Computed values

When Ir1 O5 W1 (space group Amm2, no. 38) (under biaxial strain of -1.6% in the (001) plane) is calculated with r2SCAN, the longest O bond length in the first coordination shell is 2.091 angstrom and the strain along the (001) plane normal is 0.680 %.